We ran PBE0-D3(BJ)//ωB97X-D3(BJ) on the gas-phase dissociation SH(NEt2) → SH + NEt2 (remark: not checked against measurements) and found that its bond dissociation energy at 0 K is 2.41 eV.
We ran B2GP-PLYP-D3(BJ)//ωB97X-D3(BJ) on the gas-phase dissociation SiMe2(NC4H8) → SiMe(NC4H8) + CH3 (ligand: pyrrolidino) (remark: not checked against measurements) and found that its bond dissociation energy at 0 K is 2.02 eV.
We ran r²SCAN-D4//ωB97X-D3(BJ) on the gas-phase dissociation Mo(EtCp)(CO)2(NO) → Mo(CO)2(NO) + EtCp (remark: not checked against measurements; the double hybrid and the other functionals disagree) and found that its bond dissociation energy at 0 K is 4.79 eV.
We ran ωB97M-V//ωB97X-D3(BJ) on the dissociation of gaseous Ru(CO)2(PF3) into Ru(CO)(PF3) and CO (remark: not checked against measurements; a ground state's spin is unsure) and found that its bond dissociation energy at 0 K is 1.55 eV.
We ran ωB97M-V//ωB97X-D3(BJ) on the gas-phase dissociation Si(NMe2)4 → Si(NMe2)3 + NMe2 (remark: not checked against measurements) and found that its bond dissociation energy at 0 K is 4.31 eV.
When the gas-phase dissociation AlMe(SiMe3) → AlMe + SiMe3 is calculated with CCSD(T)//ωB97X-D3(BJ) (remark: not checked against measurements), the bond dissociation energy at 0 K is 1.38 eV.
When the gas-phase dissociation In(dmae) → In + dmae (dmae: 2-dimethylaminoethoxo) is calculated with ωB97M-V//ωB97X-D3(BJ) (remark: not checked against measurements), the bond dissociation energy at 0 K is 3.79 eV.
We ran ωB97M-V//ωB97X-D3(BJ) on cleavage of the ZrCl2(NC4H8)–Cl bond in gas-phase ZrCl3(NC4H8) (ligand: pyrrolidino) (remark: not checked against measurements) and found that its bond dissociation energy at 0 K is 5.01 eV.
When the gas-phase dissociation BF3(OMe2) → BF2(OMe2) + F is calculated with ωB97M-V//ωB97X-D3(BJ) (remark: not checked against measurements), the bond dissociation energy at 0 K is 7.49 eV.
We ran ωB97M-V//ωB97X-D3(BJ) on the gas-phase dissociation ZnMe(CH2SiMe3) → Zn(CH2SiMe3) + CH3 (remark: not checked against measurements) and found that its bond dissociation energy at 0 K is 3.17 eV.
We ran B2GP-PLYP-D3(BJ)//ωB97X-D3(BJ) on cleavage of the WF3Cl2–F bond in gas-phase WF4Cl2 (remark: not checked against measurements) and found that its bond dissociation energy at 0 K is 4.42 eV.
When cleavage of the CHF–Cl bond in gas-phase CHFCl is calculated with CCSD(T)//ωB97X-D3(BJ) (remark: not checked against measurements), the bond dissociation energy at 0 K is 3.35 eV.